First-principles data

Q: What does r2SCAN+rVV10 give for Ba₄GeTe₂ (space group I4̄2d, No. 122)?
A: The mass density is 5.31 g/cc, the ΔE vs. competing phases is 12 meV per atom and the E_coh per atom is 4.05 eV/atom.

Task: estimate the r²SCAN result for hexagonal ReB2 (space group P63/mmc).
Answer: mass density 12.67 g/cc, ΔE vs. competing phases -92 meV per atom, E_coh per atom 7.10 eV/atom and DOS at E_F 0.20 per eV per atom
Experiment gives it a density of 12.7 g/cm³.

Q: What does r²SCAN give for Mn₂FeGa₃ (space group P4/mmm, No. 123)?
A: The mass density is 7.58 g/cc, the ΔE vs. competing phases is 26 meV per atom, the E_coh per atom is 3.45 eV/atom and the DOS at E_F is 0.46 per eV per atom.

Task: estimate the r2SCAN+rVV10 result for Ir₄Ge₃Sb₆Se₃ (space group R3̄, No. 148).
Answer: mass density 8.91 g/cc, ΔE vs. competing phases 54 meV per atom and E_coh per atom 4.61 eV/atom